a random fcc Ir0.75Rh0.25 alloy; r2SCAN meta-GGA; mean Bader charge of Ir -0.03 e; mean Bader charge of Rh 0.10 e
disordered fcc Ir₀.₈₃₃Ru₀.₁₆₇ alloy; r2SCAN meta-GGA; mean Bader charge of Ir -0.07 e; mean Bader charge of Ru 0.33 e
IrO2 in P42/mnm; r2SCAN meta-GGA; mean Bader charge of Ir 1.75 e; mean Bader charge of O -0.87 e